DFT results

formula, space group, system, method, remark, result
beta-tin-type InSb, I-4m2, -, RPBE+D3, -, electronic density of states near the Fermi level (within about 0.4 eV) 0.440 states/eV per atom
ZrTi2Si3O12, P1, -, PBEsol0, doubtful: it includes the strain energy of another functional's geometry, mixing enthalpy with respect to P2 TiSiO4 and P2 ZrSiO4 -2.326 meV per atom
GeAlAsSe(110) slab, P4/mmm, 8.2-Å-thick slab, rVV10, doubtful: it includes the strain energy of another functional's geometry, surface formation energy 0.4 J/m^2
WMoS2Se2, Cm, "ultrathin sheet, 1 monolayer", r2SCAN+rVV10, -, E_vac − E_VBM 5.7 eV
molybdenum mononitride, Amm2, "W_Mo, biaxial ε∥ = -3% on (10-10), 6.25% W", PBE, -, electronic density of states near the Fermi level (within about 0.4 eV) 0.510 states/eV per atom
LaAu, Cmcm, "(010) surface, 11.4 Å film", PBEsol, -, surface formation energy 0.8 J/m^2
silver arsenide, P63/mmc, -, RPBE, -, electronic density of states near the Fermi level (within about 0.2 eV) 0.325 states/eV per atom
TiZrC2, P4/mmm, -, r2SCAN+D3(BJ)-ATM, -, electronic density of states near the Fermi level (within about 0.2 eV) 0.131 states/eV per atom